Simulation summary

At the TASK level, chalcopyrite silver indium ditelluride (-0.5% (100) biaxial strain) shows a calculated minimum direct band gap of 1.071 eV. As measured, unstrained AgInTe2 (I-42d) has a smallest direct gap of 1.12 eV (300 K, absorption).

At the vdW-DF level, In4Ga2Te3Se3 (space group P3m1) (-1.2% biaxial strain in the (0001) plane) shows a calculated minimum direct band gap of 0.673 eV.

At the GW (G₀W₀@r2SCAN) level, TeAsI (space group P21/m) (+1.2% (100) biaxial strain) shows a calculated minimum direct band gap of 1.433 eV.

According to HSE06 hybrid DFT, In2GeF6 (space group C2/m) (in the unit cell of In2TiF6) has a calculated minimum direct band gap of 3.647 eV and a median optical transition energy of 6.141 eV.